Calculated properties

MS2 predicts that ZnCdSe2 (P-4m2) (remark: doubtful: it includes the strain energy of another functional's geometry) has an enthalpy of mixing ΔH$_{mix}$ from the F$\bar{4}$3m end members ZnSe and CdSe of 14.33 meV atom⁻¹. Stillinger-Weber (force field) predicts that ordered Zn$_{0.25}$Cd$_{0.75}$Se (P$\bar{4}$3m) has an enthalpy of mixing ΔH$_{mix}$ from the F$\bar{4}$3m end members ZnSe and CdSe of 11.02 meV atom⁻¹. DFT-LDA predicts that ordered Zn$_{0.75}$Cd$_{0.25}$Se (P$\bar{4}$3m) has an enthalpy of mixing ΔH$_{mix}$ from the F$\bar{4}$3m end members ZnSe and CdSe of 12.34 meV atom⁻¹.